DFT results

TiHf₂O₆ in No. 60, (010) surface; DFT (r2SCAN); surface energy 1.3 J/m²
AuLuO₂ in No. 166; hybrid DFT (HSE06); volume 16 Å³ per atom
TiCoO₃ in No. 161; DFT (r2SCAN); magnetic moment 0.0 μB per atom
AlZr₄C₃ in No. 194, B at infinite dilution; DFT (r2SCAN); heat of solution of B on C's site -0.15 eV; heat of solution of B on C's site at saturation 1.09 eV; change of volume by one atom of B on C's site 3.7 Å³
2H-WTe2 in P63/mmc; r2SCAN+D4; density 9.38 g/cm³; energy above competing phases 31 meV/atom; vs expt.: WTe2 (orthorhombic, Pmn21): density 9.43 g/cm³ (298 K)
RuDyCa₂O₆ in No. 12, (111) surface; HSE06, as a correction to r2SCAN+rVV10 (remark: about 0.8 eV less on a face of like energy; 4f levels left out); ionisation energy by HSE06 6.25 eV; electron affinity by HSE06 3.85 eV
WNiBa₂O₆ in No. 225; r2SCAN+U; magnetic moment 0.0 μB per atom
RhNi₂Zr in No. 123, (101) surface; DFT (r2SCAN); work function 4.0 eV
ThB₂C in No. 166; DFT (r2SCAN); magnetic moment 0.0 μB per atom
Zn₂Pt₃La in No. 191, neutral vacancy on the platinum sublattice (V_{Pt}); r2SCAN with the RPA's correction; energy of a vacancy of Pt with the RPA's correction 2.25 eV
KGe2N3 in Cmc21; DFT (r2SCAN); formation energy -0.3 eV per atom
SnFe₅ in No. 164; DFT (r2SCAN); density 8.38 g/cm³; energy above competing phases 49 meV/atom; cohesive energy 4.38 eV/atom; states at Fermi level 0.56 per eV per atom